tetragonal AgK5O2Pd (P4/mmm)
functional: DFT-PBEsol
remark: doubtful: the gap is so narrow that the bands may be crossed or inverted
calculated band gap: 0.04 eV

monoclinic barium titanium oxide (P21/m), (001) facet, 18.9 Å slab
functional: HISS
calculated band gap: 5.91 eV
measured: bulk BaTiO3 (perovskite, P4mm): band gap = 3.3 eV (approximate)